{"formula": "Cu", "sg": "Fm-3m", "case": "Si-H pair (Si on Cu's site and interstitial H), 108-site supercell, 3.16 Å apart, sharing 3 host neighbours, H beside 6 Cu", "xc": "DFT (r2SCAN)", "relaxation volume change ΔV_rel on pairing [Å^3]": -0.1, "maximum host-atom displacement [Å]": 0.04, "partial charge on silicon from Bader analysis [e]": 0.09, "shortest silicon-copper distance [Å]": 2.49, "displacement of Si from the ideal lattice site [Å]": 0.04, "partial charge on hydrogen from Bader analysis [e]": -0.28}